Calculated properties

TASK gives Rh7Sn3 (space group C2/m) (at 6 GPa) a density of states N(E) averaged over approximately E_F ± 0.2 eV of 0.557 states/eV per atom.

r2SCAN gives Nb₃B₄ (space group Immm, #71) (under uniaxial strain of +3.6% in the [100] direction) a density of states N(E) averaged over approximately E_F ± 0.2 eV of 0.277 states/eV per atom, a strain energy of 19.95 meV atom⁻¹ and a σ_uniaxial (tensile > 0) of 16.71 GPa.

PBEsol gives TaMoN (space group P4/nmm, #129) (at p = 6 GPa) a density of states N(E) averaged over approximately E_F ± 0.2 eV of 0.260 states/eV per atom.

LDA predicts that NbHf2Se2Te4 (space group P3m1) has a density of states N(E) averaged over approximately E_F ± 0.2 eV of 0.649 states/eV per atom.

HSE06 predicts that SnNi₄S₄ (space group I4̄2m, #121) has a density of states N(E) averaged over approximately E_F ± 0.2 eV of 0.323 states/eV per atom.

PBEsol gives CaAgGa₆ (space group P4/mmm, #123) (at p = 5 GPa) a density of states N(E) averaged over approximately E_F ± 0.2 eV of 0.265 states/eV per atom.

HSE06 predicts that HfPd (space group P4/nmm) (-1.5% biaxial strain in the (110) plane) has a density of states N(E) averaged over approximately E_F ± 0.2 eV of 0.519 states/eV per atom, a mean Fermi speed of 3.363 10⁵ m/s, a strain energy of 6.836 meV atom⁻¹ and an average in-plane stress (tensile positive) of -4.289 GPa.

r2SCAN gives Sc₃Au₂Ga₄ (space group C2/m, #12) a density of states N(E) averaged over approximately E_F ± 0.2 eV of 0.470 states/eV per atom.

PBEsol gives YbAu3B2 (space group P6/mmm) (remark: doubtful: two programs disagree under PBEsol) a density of states N(E) averaged over approximately E_F ± 0.2 eV of 0.410 states/eV per atom.

LDA predicts that Ge5Si4C (space group Imm2) has a density of states N(E) averaged over approximately E_F ± 0.2 eV of 0.096 states/eV per atom.

HISS gives Co₄Pt₅Cu (space group P4/mmm, #123) ((001) biaxial strain, ε = +3%) a density of states N(E) averaged over approximately E_F ± 0.2 eV of 0.310 states/eV per atom, a spin polarization around the Fermi energy of -33.46 % and a maximum local spin moment of 2.474 μ_B.

HSE06 predicts that Fe5CoRh2 (space group I4/mmm) (-0.75% biaxial strain in the (001) plane) has a density of states N(E) averaged over approximately E_F ± 0.2 eV of 0.182 states/eV per atom, a spin polarization around the Fermi energy of -6.81 %, a maximum local spin moment of 3.398 μ_B, a strain energy of 1.403 meV atom⁻¹ and an average in-plane stress (tensile positive) of -2.408 GPa.

TPSS predicts that ZrTiPd2Cu2Al2 (space group P-4m2) (+1.5% uniaxial strain along [001]) has a density of states N(E) averaged over approximately E_F ± 0.2 eV of 0.461 states/eV per atom.

PBEsol predicts that NbC (space group P-6m2) (-0.8% uniaxial strain along [0001]) has a density of states N(E) averaged over approximately E_F ± 0.2 eV of 0.813 states/eV per atom, a mean Fermi speed of 3.666 10⁵ m/s, a strain energy of 1.614 meV atom⁻¹ and a σ_uniaxial (tensile > 0) of -5.362 GPa.

r2SCAN gives Hf₃Mn₂Pd (space group P4/mmm, #123) ((110) biaxial strain, ε = -1%) a density of states N(E) averaged over approximately E_F ± 0.2 eV of 0.381 states/eV per atom and an average in-plane stress (tensile positive) of -2.876 GPa.

EV93 predicts that HfNbSeTe₃ (space group Pm, #6) has a density of states N(E) averaged over approximately E_F ± 0.2 eV of 0.519 states/eV per atom.

PBEsol gives CdSn₄Se₅ (space group I4/mmm, #139) a density of states N(E) averaged over approximately E_F ± 0.2 eV of 0.089 states/eV per atom, a Hill shear modulus of 26.68 GPa, a Young's modulus (Voigt–Reuss–Hill average) of 68.82 GPa, a C11 of 87.76 GPa, a C12 of 56.80 GPa and a C13 of 16.87 GPa.

MS-PBEl predicts that Cr₃Au (space group Cmmm, #65) (remark: not the ground state; doubtful) has a density of states N(E) averaged over approximately E_F ± 0.2 eV of 0.852 states/eV per atom and a mean Fermi speed of 3.459 10⁵ m/s.

r2SCAN predicts that β-tin (under uniaxial strain of +1.2% in the [001] direction) has a density of states N(E) averaged over approximately E_F ± 0.2 eV of 0.445 states/eV per atom, a mean Fermi speed of 13.06 10⁵ m/s, a strain energy of 0.637 meV atom⁻¹ and a σ_uniaxial (tensile > 0) of 0.761 GPa.

PBEsol gives Sr₂FeO₃H (space group Immm, #71) a density of states N(E) averaged over approximately E_F ± 0.2 eV of 0.556 states/eV per atom, a spin polarization around the Fermi energy of -77.03 % and a maximum local spin moment of 1.781 μ_B.

r2SCAN gives MgCu₂PbSe₄ (space group I4̄, #82) a density of states N(E) averaged over approximately E_F ± 0.2 eV of 0.256 states/eV per atom.

LDA gives WC-type tantalum carbide (space group P6̄m2, #187) a density of states N(E) averaged over approximately E_F ± 0.2 eV of 0.790 states/eV per atom and a mean Fermi speed of 3.834 10⁵ m/s.

HISS gives Sc₅OsPd₄ (space group P4/mmm, #123) a density of states N(E) averaged over approximately E_F ± 0.2 eV of 0.405 states/eV per atom.

PBEsol gives MoPd8 (space group I4/mmm) (+1.5% biaxial strain in the (001) plane, other dimensions held) (remark: doubtful: the average over energy may be far from the value at the Fermi level itself, and can even change the other way) a density of states N(E) averaged over approximately E_F ± 0.2 eV of 0.903 states/eV per atom.